DFT results

an isolated pair of neutral Br and Cd atoms (lowest electronic state found, head-on collision, by centre-of-mass energy) was studied in scalar-relativistic MP2 (remark: not checked against measurements), where its distance of closest approach r0 at E = 1 eV equals 1.960 angstrom, its distance of closest approach r0 at E = 3 eV equals 1.853 angstrom, its distance of closest approach r0 at E = 10 eV equals 1.655 angstrom, its distance of closest approach r0 at E = 30 eV equals 1.419 angstrom, its distance of closest approach r0 at E = 100 eV equals 1.141 angstrom and its distance of closest approach r0 at E = 300 eV equals 0.908 angstrom. An O atom (bonded to 2 In and 1 Ga; 2.68 Å from the defect) at an O vacancy (charge 0; the missing O was bonded to 1 In, 1 Ga and 1 Zn; nearest metals In at 1.6 Å, Ga at 1.6 Å, Zn at 2.7 Å, Zn at 3.1 Å and Ga at 3.4 Å) in amorphous InGaZnO4 (a-InGaZnO4) was studied in HSE06 on r²SCAN geometries (remark: such values missed their lab check; a learned potential made the glass), where its nuclear quadrupole coupling constant C_Q of ¹⁷O equals 4.93 MHz. Mo in place of one Si atom 2.7 Å below the Si-terminated hexagonal MoSi2(10-11) surface was studied in RPBE on rescaled rev-vdW-DF2 geometries (remark: the same calculation in rev-vdW-DF2 missed its lab check on pure metals), where its E_f(Mo_Si) with respect to solid Mo and Si equals 1.71 eV and its segregation energy relative to the equivalent site 4.5 Å below the surface (negative if this site is favored) equals -0.53 eV. ZrO2:Cd (6.25 cat%) in the monoclinic P21/c phase with compensating V_O on 3.12% of sites (stress-free, one quasi-random Zr30Cd2O62 cell) was studied in r2SCAN (remark: not checked against measurements), where its energy relative to the polar orthorhombic Pca2_1 phase equals -41.2 meV per formula unit. Within ωB97M-V//ωB97X-D3(BJ), gaseous RuH2(PF3)3 (name: dihydridotris(trifluorophosphine)ruthenium) is found to have an energy change on relaxation and rearrangement of the cation after vertical ionization of -1.72 eV and an anion relaxation energy (E_relaxed − E_neutral geometry) of -0.54 eV. Within harmonic transition-state theory on r²SCAN+rVV10//rev-vdW-DF2, the reaction OH* → H* + O* on Mo(110) precovered with 10.7 O per nm² (1.12 nm² cell) (remark: the same calculation in rev-vdW-DF2 missed its lab check on clean surfaces' barriers; the layer rearranges into a lower form than its reference; the layer has a lower arrangement that the search missed) is found to have a log₁₀(k_−1/s⁻¹), reverse step, per site with θ = 1 for each reacting adsorbate, T = 300 °C of -2.5. Hf0.5Zr0.5O2:Sm (12.5 cat%) in the monoclinic P21/c phase with compensating V_O on 3.12% of sites (stress-free, one quasi-random Hf14Zr14Sm4O62 cell) was studied in HSE06 (remark: not checked against measurements; 4f levels left out), where its calculated energy band gap (counting any defect levels) equals 5.2 eV. F atom adsorbed on Ru(0001) at a NH precoverage of 9.8 nm⁻² (1.02 nm² cell) was studied in rev-vdW-DF2 (remark: this method missed its lab check on clean surfaces; the layer rearranges into a higher form than its reference, and a lower one may exist), where its adsorption energy ΔE_ads (exothermic negative) equals -4.26 eV and its shift in adsorption energy vs. the clean surface (positive if weaker) equals 0.02 eV. Within PBEsol ΔSCF on r²SCAN+rVV10 geometries, a C atom (in C4H10O2Si; bonded to 3 H and C; one of 2 alike) of the adsorbed product of the step O-H* + O-Si(OEt)3* → (O)2Si(OEt)2* + EtOH (earlier: Si(OEt)4 binds at O-H and loses OEt as EtOH) on amorphous SiO2 with 4.1 OH per nm² (coverage 0.69 per nm²) (remark: not checked against measurements; one small patch, and a learned potential made the glass; the surface is metastable, as it has a lower form; the product may have lower forms) is found to have a core-level C 1s binding-energy shift (relative to C bonded to 3 H and C in gaseous Si(OEt)4) of 0.07 eV. pyridine adsorbed on Si(100)-(2×1), with one F on each dimer atom (coverage 0.85 per nm², intact) was studied in r²SCAN+rVV10 (remark: at best metastable, as a reacted form is lower in r2SCAN+rVV10), where its surface distortion energy equals 1.69 eV, its molecular deformation energy on adsorption equals 0.05 eV, its interaction energy of the deformed adsorbate and surface equals -2.40 eV and its change in nonlocal dispersion energy on adsorption equals -0.37 eV. A La substitutional on Si in alpha-trisilicon tetranitride (space group P31c) (on the 6c site with 4 N neighbours at a mean 1.74 Å, in the growth that favours it most, with chemical potentials relative to the elements of -3.27 eV for La and -1.6 eV for Si) was studied in r²SCAN with HSE06 band edges (remark: not converged with the cell's size; not checked against measurements), where its formation energy (charge +2, Fermi level at VBM) equals 4.40 eV, its formation energy (charge -1, Fermi level at VBM) equals 7.59 eV and its formation energy for EF in the middle of the band gap equals 4.53 eV. Within CCSD(T)//ωB97X-D3(BJ), dissociative electron capture by gaseous CoHF to give CoF⁻ and atomic hydrogen (remark: not checked against measurements) is found to have a thermodynamic energy threshold E_thr at 0 K of 1.47 eV. Within ωB97M-V//PBE0-D3(BJ), the gas-phase reaction W(OMe)6 + H2O → W(OH)(OMe)5 + MeOH (remark: not checked against measurements) is found to have a reaction enthalpy change, ΔH_rxn (298 K) of 14.9 kJ/mol, a ΔG (298 K, 1 bar) of 7 kJ/mol, a ΔG (500 K, 1 bar) of 0.0 kJ/mol and a ΔG (700 K, 1 bar) of -7 kJ/mol. the reaction OCHNCHO* → OCHNCO* + H* on Cu(111) was studied in r²SCAN+rVV10//rev-vdW-DF2 (remark: the same calculation in rev-vdW-DF2 missed its lab check), where its Ea from the adsorbed reactant equals 1.44 eV. Within PBEsol, vulcanite copper(II) telluride (r2SCAN structure, axes a < b < c) (remark: without dispersion, so weakly bound layers or chains may lie too far apart; the lattice has imaginary phonons at 295 K in one or more functionals) is found to have a ballistic conductance per unit area across the (111) plane of 0.605 ×10¹⁵ S/m². Within r²SCAN+rVV10, In_5 on clean ZrN(100) (lowest flat-lying form) is found to have a shortest intracluster In–In distance of 3.23 angstrom, a nearest-neighbour distance to surface N of 2.39 angstrom, a Σq_Bader over the cluster atoms of -0.84 e, a net Hirshfeld spin moment of the cluster of 0.0 μB and a cluster–substrate binding energy excluding the relaxation of the detached cluster (positive = bound) of 8.41 eV. the isolated neutral O–Bi diatomic system (lowest electronic state found, relative to the separate atoms) was studied in scalar-relativistic MP2 (remark: not checked against measurements; lacks spin-orbit coupling, which matters here), where its two-body interaction energy at 1.5 Å separation equals 1.899 eV, its two-body interaction energy at 1.6 Å separation equals -1.201 eV and its two-body interaction energy at 1.8 Å separation equals -3.747 eV. Within LDA, Zn/Zr co-substituted wurtzite Al0.75Sc0.25N with cation-site fractions of 8.33% Zn and 8.33% Zr (stress-free, one quasi-random Al28Sc12Zr4Zn4N48 cell, single domain) (remark: the same calculation in r2SCAN+rVV10 missed its lab check) is found to have a piezoelectric strain constant d33 of 35.9 pm/V, a piezoelectric strain constant d31 of -12.9 pm/V, a piezoelectric strain constant d15 of -3.3 pm/V and a d33,f of a substrate-clamped film along the c axis of 16.25 pm/V. Within ωB97M-V//ωB97X-D3(BJ), the gas-phase dissociative electron attachment e⁻ + Zn(iPr)2 → Zn(iPr)⁻ + iPr (remark: not checked against measurements) is found to have a thermodynamic energy threshold E_thr at 0 K of 1.72 eV. A Ga atom (bonded to 4 O; 3.76 Å from the defect) at an O vacancy (charge 0; the missing O was bonded to 1 Ga and 2 Zn; nearest metals Ga at 1.6 Å, Zn at 1.7 Å, Zn at 2.4 Å, Zn at 2.8 Å and Zn at 2.8 Å) in amorphous Ga-Zn oxide (Ga:Zn = 1:5) was studied in LAK on r²SCAN geometries (remark: such values missed their lab check; a learned potential made the glass), where its ⁷¹Ga quadrupolar coupling constant C_Q equals -13.1 MHz. Within DD-RSH-CAM, a Hf substitutional on C in 3C-carborundum (remark: a charge may not be stable) is found to have a ZPL (h⁺ capture at q = +1) of 1.67 eV, a relaxation energy for hole capture in charge state +1 of 0.42 eV, an average phonon energy for hole capture in charge state +1 of 49 meV, a lower bound to the Huang-Rhys S factor for hole capture at a centre in charge state +1 of 8.6, a classical NMP hole-capture barrier (initial charge state +1) of 0.92 eV and a vertical emission energy for radiative hole capture by the +1 state of 1.24 eV. the reaction SiH2F-SiH3 + OH⁻ (Si-Si cleavage, aqueous, Si cluster model) (3 further explicit waters, etchant at 1 mol/L, associative path) was studied in PBE0-D3(BJ)/SMD//B3LYP-D4 (remark: this method missed its lab check; rough, as its top isn't a saddle), where its free energy of activation ΔG_act (25 °C, max. rise from reactants or any prior minimum) equals 39.5 kJ/mol and its log10 of the pseudo-first-order Eyring rate constant per bond in s⁻¹ at 25 °C and 1 mol/L etchant equals 5.9. Within rev-vdW-DF2, the dissociation of adsorbed Al(N(CH3)2)(Me-amd) into Al(N(CH3)2)* and Me-amd* on Al/Ni-terminated NiAl(110) (Me-amd: N,N'-dimethylacetamidinate) (remark: this method missed its lab check; the saddle has no imaginary mode on a rigid slab; DFT didn't follow the whole path) is found to have an Ea from the adsorbed reactant of 1.01 eV. an adsorbed Ru5 cluster on the basal plane of monolayer 1T-HfS2 was studied in r²SCAN+rVV10 (remark: this method missed its lab check; reactions weren't searched for, so a lower one may exist), where its energy of a surface-bond-breaking form relative to the ground-state intact form equals -1.64 eV.